When FeP (iron monophosphide) in P6₃/mmc is calculated with r2SCAN, the formation energy from the elements is -0.19 eV/atom. When FeP (Pnma) is measured, the formation enthalpy is -30 kcal/mol (298 K).
We ran r²SCAN+rVV10 on MoSeTe in P6̄m2 (remark: doubtful: it includes the strain energy of another functional's geometry) and found that its formation energy from the elements is -0.49 eV/atom.
When NbWTe₄ in P6̄m2 is calculated with r2SCAN (remark: doubtful: it includes the strain energy of another functional's geometry), the formation energy from the elements is -0.31 eV/atom.
We ran PBE+D3(BJ) on VNbS₄ in P6̄m2 and found that its formation energy from the elements is -1.07 eV/atom.
When K2TaNbO6 in R3m is calculated with r2SCAN (remark: doubtful: it includes the strain energy of another functional's geometry), the formation energy from the elements is -2.82 eV/atom.
When Pd₇Mn₃Ba₂O₁₄ in C2/m is calculated with PBE+U, the formation energy from the elements is -1.47 eV/atom.
We ran revTPSS on NbTaC₂ in P6̄ (remark: doubtful: it includes the strain energy of another functional's geometry) and found that its formation energy from the elements is -0.20 eV/atom.
We ran revPBE on ZnPbSeTe in R3m (remark: doubtful: it relaxed to a cell whose proportions differ from the given one's by over 8%) and found that its formation energy from the elements is -0.36 eV/atom.
We ran PBEsol on SnTiCa₂O₆ in P4/mmm (remark: doubtful: it includes the strain energy of another functional's geometry) and found that its formation energy from the elements is -2.67 eV/atom.
We ran PBE on VCo2Pd in R-3m and found that its formation energy from the elements is -0.14 eV/atom.
We ran PBEsol on CsInCl2 in Cmcm and found that its formation energy from the elements is -1.35 eV/atom.
We ran PBE on HfVO4 in Cmmm and found that its formation energy from the elements is -2.87 eV/atom.
We ran LDA on RuNiGe in P63/mmc and found that its formation energy from the elements is -0.07 eV/atom.
We ran PBE on Mn₂LiNaO₄ in P2 (remark: doubtful: it includes the strain energy of another functional's geometry) and found that its formation energy from the elements is -1.84 eV/atom.
When GaInTe₂ in I222 is calculated with PET-OMAD-S (machine-learned potential), the formation energy from the elements is -0.22 eV/atom.
When In₂CuAu in P3̄m1 is calculated with PBEsol, the formation energy from the elements is -0.13 eV/atom.